## MgTiS3 in P1
MACE-MPA-0 (machine-learned potential) results
volume per atom: 20 Å³/atom

## Mg₄Zn₃O₇ in Cm, under uniaxial strain of +3% in the [001] direction
rigid-ion Morse (force field) results
volume per atom: 9 Å³/atom